Simulation summary

| Crystal | Space group | Case | Method | Result |
|---|---|---|---|---|
| La4TiTeSe2 | I4/mmm | - | SevenNet-0 (machine-learned potential) | lowest zone-center optical phonon frequency (negative if imaginary) -27.43 cm⁻¹ |
| magnesium metavanadate (MgV2O6) | C2/m | - | DFT-PBEsol | lowest zone-center optical phonon frequency (negative if imaginary) 93.84 cm⁻¹; mean clamped-ion dielectric constant 4.122; polarization-averaged long-wavelength refractive index 2.030 |
| ordered CuSnP1.5Sb0.5 | C2 | - | MACE-MPA-0 (machine-learned potential) | lowest zone-center optical phonon frequency (negative if imaginary) 64.34 cm⁻¹ |
| CoNiCu | I4mm | - | MACE-MPA-0 (machine-learned potential) | lowest zone-center optical phonon frequency (negative if imaginary) 148.0 cm⁻¹ |
| MoP | P63/mmc | - | DFT (LDA) | lowest zone-center optical phonon frequency (negative if imaginary) 180.7 cm⁻¹ |
| HgBiAsSe | R3m | - | PET-OMAD-S (machine-learned potential) | lowest zone-center optical phonon frequency (negative if imaginary) 18.34 cm⁻¹ |
| Fe3CoPt4Ni4 | Pmm2 | - | EAM (force field) | lowest zone-center optical phonon frequency (negative if imaginary) 66.81 cm⁻¹ |
| Pd5PbP | P4/mmm | - | DFT-PBEsol | lowest zone-center optical phonon frequency (negative if imaginary) 73.72 cm⁻¹ |
| Sc2LiGa2 | P4/mbm | - | HISS | lowest zone-center optical phonon frequency (negative if imaginary) 83.10 cm⁻¹ |
| Cu3ScAl2Se6 | C2 | - | rVV10 | lowest zone-center optical phonon frequency (negative if imaginary) 43.42 cm⁻¹ |
| C18H10F3NO6S4 | P-1 | at 1 GPa | rVV10 | lowest zone-center optical phonon frequency (negative if imaginary) 20.80 cm⁻¹ |
| Ti4Ni2Si3Ge | Amm2 | - | MACE-MPA-0 (machine-learned potential) | lowest zone-center optical phonon frequency (negative if imaginary) 109.1 cm⁻¹ |